DFT results

We ran binary-encounter-Bethe (BEB) theory on Hartree-Fock orbitals with an ωB97M-V threshold on gaseous SiMe2(iPr) (name: isopropyldimethylsilicon) (remark: not checked against measurements) and found that its electron-impact ionization rate coefficient (Maxwellian electrons, kT = 2 eV) is 8.3e-16 m³/s, its electron-impact ionization rate coefficient (Maxwellian electrons, kT = 3 eV) is 4.7e-15 m³/s, its electron-impact ionization rate coefficient (Maxwellian electrons, kT = 5 eV) is 2.6e-14 m³/s and its electron-impact ionization rate coefficient (Maxwellian electrons, kT = 10 eV) is 1.3e-13 m³/s.

When the gas-phase reaction Co(EtCp)2 + NH3 → Co(EtCp)(NH2) + EtCpH is calculated with transition-state theory on ωB97M-V//PBE0-D3(BJ) (remark: not checked against measurements; a ground state's spin is unsure; the products need a change of spin; the barrier from the reactants' complex may be much higher), the log10 of the rate per molecule in s⁻¹ under 100 Pa of the co-reactant (200 °C) is -13.3, the log10 of the rate per molecule in s⁻¹ under 100 Pa of the co-reactant (300 °C) is -10.6 and the log10 of the rate per molecule in s⁻¹ under 100 Pa of the co-reactant (400 °C) is -8.7.